Calculated properties

Crystal & Case & Functional & Remark & Ea,app (from the gas-phase reactant) [eV] \\
\hline
reaction Si2H6* → 2 SiH3* on Rh(111) precovered with 2.5 Me-amd per nm² & 1.57 nm² cell, Me-amd: N,N'-dimethylacetamidinate & rev-vdW-DF2 & this method missed its lab check on clean surfaces' barriers; the path may rise further; only an estimate, as no saddle converged; further bonds break past the saddle & -0.23 \\
SiH3CH3(a) → SiH2CH3(a) + H(a) on Si-terminated CoSi2(111) predosed to a coverage of 9.9 Cl atoms/nm² & 1.12 nm² surface supercell & optB88-vdW//rev-vdW-DF2 & the same calculation in rev-vdW-DF2 missed its lab check on clean surfaces' barriers; the layer has a lower arrangement that the search missed; the surface itself rearranges; the layer rearranges into a higher form than its reference, and a lower one may exist; may include a further rebuilding of the surface & 2.19 \\